gaseous MoO2(NEtMe), name: (ethylmethylamido)dioxomolybdenum by B2GP-PLYP-D3(BJ)//ωB97X-D3(BJ) (remark: not checked against measurements) => IE_v 7.93 eV, adiabatic ionization potential 7.58 eV, EA_v 1.27 eV, AEA 1.45 eV, vertical detachment energy of the anion 1.43 eV
baddeleyite-type HfO<sub>2</sub>, Hg on the Hf site, M<sub>tot</sub> = 0 μ_B at q = +2, M<sub>tot</sub> = 1 μ_B at q = +1 by HISS (remark: such values missed their lab check) => reorganization energy in charge state +2, from the optimized geometry of charge state +1 1.22 eV, dimensionless Huang–Rhys coupling constant S for the defect relaxing in charge state +2 from its charge +1 geometry 36, ħΩ (charge +2, +2/+1 configuration coordinate) 29 meV, reorganization energy in charge state +1, from the optimized geometry of charge state +2 1.36 eV, dimensionless Huang–Rhys coupling constant S for the defect relaxing in charge state +1 from its charge +2 geometry 44, ħΩ (charge +1, +2/+1 configuration coordinate) 27 meV
non-crystalline InGaZnO<sub>4</sub>, Zn atom (neighbours O at 1.95, 1.95, 1.98 and 2.02 Å; nearest metal In at 2.97 Å; 3.88 Å from the defect) at interstitial H (charge +1; as a hydroxyl; nearest metals Zn at 2.3 Å, Zn at 2.6 Å, Zn at 2.6 Å, Zn at 2.7 Å and Ga at 2.8 Å) by LAK on r2SCAN geometries (remark: such values missed their lab check; a learned potential made the glass; the sign means little, as η is near 1) => ⁶⁷Zn NMR quadrupolar coupling parameter C_Q 16.3 MHz, EFG tensor asymmetry 0.93
gaseous pyrazine by CCSD(T)//ωB97X-D3(BJ) (remark: more diffuse functions might bind the anion more; the ion is at best metastable) => AEA -0.01 eV
dissociation of CBr<sub>3</sub>⁻ into CBr<sub>2</sub>⁻ and Br in the gas phase by ωB97M-V//ωB97X-D3(BJ) (remark: not checked against measurements) => dissociation energy (T = 0 K) 2.64 eV
wurtzite-type GaN with scandium substituted on 16.7% of the cation sites, cell relaxed to zero stress, single Ga<sub>40</sub>Sc<sub>8</sub>N<sub>48</sub> SQS, all units switched together via the layered hexagonal phase by r2SCAN+rVV10 (remark: this method missed its lab check; real films switch at far lower fields) => forward intrinsic coercive field (maximum-slope estimate from the switching path) 30.7 MV/cm, backward intrinsic coercive field (maximum-slope estimate from the switching path) 30.7 MV/cm
Co(iPr-DAD)2/AlI<sub>3</sub>/H<sub>2</sub> thermal ALD process for CoAl on Al/Co-terminated CoAl(110), doses: 10 Pa for 2 s then 100 Pa for 10 s then 100 Pa for 10 s, with 5 s purges, iPr-dad: 1,4-diisopropyl-1,4-diazabutadiene by a mean-field microkinetic model on optB88-vdW//rev-vdW-DF2 (worse than guessing on published processes) (remark: this model missed its lab check; the model has no sink for the precursor's carbon, so any that stays limits growth; self-limited growth) => net Al atom uptake per ALD cycle at 400 °C 0.85 atoms/nm², net Co atom uptake per ALD cycle at 400 °C 0.85 atoms/nm²
monoclinic (P21/c) ZrO<sub>2</sub> where Al and Sc occupy 6.25% and 6.25% of the cation sites and compensating vacancies occupy 3.12% of the O sites, unstressed, disorder represented by a single Zr<sub>28</sub>Al<sub>2</sub>Sc<sub>2</sub>O<sub>62</sub> quasirandom cell by DFT (r2SCAN) (remark: not checked against measurements) => minimum pseudocubic lattice parameter 5.157 angstrom, pseudocubic lattice parameter b<sub>pc</sub>, with a<sub>pc</sub> ≤ b<sub>pc</sub> ≤ c<sub>pc</sub> 5.179 angstrom, largest of the three pseudocubic cell lengths 5.300 angstrom
amorphous indium zinc oxide with an atomic In:Zn ratio of 1:3, O atom (bonded to 2 In and 2 Zn; 3.69 Å from the defect) at an O vacancy holding one H (charge +1; as H on metal; the missing O was bonded to 4 Zn; nearest metals Zn at 1.7 Å, Zn at 2.0 Å, Zn at 2.4 Å, Zn at 2.6 Å and Zn at 3.4 Å) by DFT (r2SCAN) (remark: not checked against measurements; a learned potential made the glass; includes a lasting rearrangement of the glass; without the cell's charged background, about 0.2 eV higher per unit of positive charge; with the core hole its sign may differ) => initial-state O 1s binding energy relative to the average for oxygen in the defect-free film -0.14 eV, initial-state contribution to the O 1s binding energy shift, referenced to the same atom with no defect present -0.12 eV
(102)[010] symmetric tilt grain boundary in θ-CuAl2 by DFT-PBEsol (remark: not checked against measurements) => separation work 2.43 J/m²
gas-phase reaction SbH2(OtBu) → SbH + tBuOH by PBE0-D3(BJ) => magnitude of the imaginary frequency at the transition state 1534 cm-1, transition-state Sb-H bond length (bond being broken) 1.824 angstrom, transition-state Sb-O bond length (bond being broken) 2.161 angstrom, forming O-H bond length in the transition state 1.345 angstrom
hexagonal NTa (P-6m2, hexagonal), oxygen trapped by the tantalum vacancy, O coordinated by 2 Ta and 4 N, vacancy formation energy included, O referenced to O<sub>2</sub> gas and removed Ta to elemental Ta by DFT (r2SCAN) (remark: not checked against measurements) => E<sub>sol</sub> (no ZPE) 2.68 eV, E<sub>sol</sub> (with ZPE) 2.75 eV
single Mo adatom on freestanding graphene with a trivacancy (V3) by HSE06+rVV10 on r2SCAN+rVV10 geometries (remark: not checked against measurements; may not be converged; leaving the opening costs more) => E<sub>b</sub> for penetration through the sheet, from the landing site 0.25 eV
an isolated pair of neutral Te and Pb atoms, lowest electronic state found, classical scattering by the repulsive part of the potential, by centre-of-mass energy by scalar-relativistic PBE0 (remark: not checked against measurements) => σ<sub>m</sub> at 100 eV 6.07 Å², σ<sub>m</sub> at 300 eV 4.01 Å², σ<sub>m</sub> at 1000 eV 2.35 Å², σ<sub>m</sub> at 3000 eV 1.31 Å²
trigonal CTa<sub>2</sub> (P-3m1, trigonal), migration of the Ni interstitial by HSE06 on r2SCAN geometries (remark: not checked against measurements; a hybrid on so coarse a k-mesh is unreliable in a metal) => E<sub>m</sub> in the (001) plane 2.78 eV
the gas-phase reaction BCl2(NHEt) → BHCl2 + HN=CHMe by ωB97M-V//PBE0-D3(BJ) (remark: not checked against measurements) => ΔH<sub>rxn</sub> at 298 K 223.5 kJ/mol, reaction Gibbs free energy at 298 K and 1 bar 175 kJ/mol, reaction Gibbs free energy at 500 K and 1 bar 140 kJ/mol, reaction Gibbs free energy at 700 K and 1 bar 106 kJ/mol